Calculated properties

[LAK on r²SCAN geometries] amorphous In-Ga-Zn oxide (In:Ga:Zn = 1:1:2), O atom (bonded to 4 Zn; 3.62 Å from the defect) at an O vacancy (charge 0; the missing O was bonded to 1 In, 1 Ga and 2 Zn; nearest metals Ga at 1.6 Å, In at 1.6 Å, Zn at 2.7 Å, Zn at 2.9 Å and Ga at 3.1 Å) (remark: such values missed their lab check; a learned potential made the glass): quadrupole coupling C_Q of ¹⁷O = 3.02 MHz
[LAK on r²SCAN geometries] amorphous InGaZnO_x (In/Ga/Zn molar ratio 1/3/6), O atom (bonded to 1 In, 1 Ga and 1 Zn; 2.56 Å from the defect) at interstitial H (charge -1; as a hydroxyl; nearest metals Zn at 2.5 Å, Zn at 2.6 Å, In at 2.7 Å, In at 2.8 Å and In at 3.1 Å) (remark: such values missed their lab check; a learned potential made the glass; metals trap two of the electrons, and in HSE06 such forms are almost never as stable as charge +1): quadrupole coupling C_Q of ¹⁷O = 5.91 MHz
[HSE06 on r²SCAN geometries] non-crystalline In-Zn oxide of metal composition In:Zn = 1:2, O atom (bonded to 2 In and 2 Zn; to 1 In and 3 Zn without the defect; 1.95 Å from the defect) at an O vacancy holding one H (charge -1; as H on metal; the missing O was bonded to 3 In and 2 Zn; nearest metals In at 1.8 Å, Zn at 2.1 Å, In at 2.3 Å, In at 2.8 Å and Zn at 2.9 Å) (remark: such values missed their lab check; a learned potential made the glass; it may ionize in a larger cell; metals trap two of the electrons, and in HSE06 such forms are almost never as stable as charge +1): quadrupole coupling C_Q of ¹⁷O = 1.11 MHz
[HSE06 on r²SCAN geometries] non-crystalline In-Ga oxide of metal composition In:Ga = 1:1, O atom (bonded to 3 In and 1 Ga; 3.09 Å from the defect) at an O vacancy (charge 0; the missing O was bonded to 1 In and 2 Ga; nearest metals Ga at 1.5 Å, In at 1.6 Å, Ga at 2.6 Å, Ga at 3.3 Å and In at 3.4 Å) (remark: such values missed their lab check; a learned potential made the glass): quadrupole coupling C_Q of ¹⁷O = -1.90 MHz